{"formula": "Mn4RuSiB2", "sg": "I4/mcm", "case": "(310) surface", "xc": "r2SCAN", "work function [eV]": 4.4}
{"formula": "CoIr2", "sg": "R-3m, no. 166", "case": "(0001) surface, slab: large", "xc": "r2SCAN", "adsorption energy of H2O by r2SCAN [eV]": -0.46}
{"formula": "CrB-type ThIr", "xc": "r2SCAN", "spin polarisation of the current, negative for the minority spin [%]": 0.00, "lowest plasma frequency of any direction [eV]": 4.86, "highest plasma frequency of any direction [eV]": 6.12, "resistivity times mean free path [10⁻¹⁶ Ω m²]": 11.5, "resistivity times mean free path, along the best axis [10⁻¹⁶ Ω m²]": 9.5, "resistivity times mean free path, along the worst axis [10⁻¹⁶ Ω m²]": 14.8}
{"formula": "AgMg2InTe4", "sg": "I-42m", "xc": "r²SCAN+rVV10", "theoretical band gap [eV]": 1.6}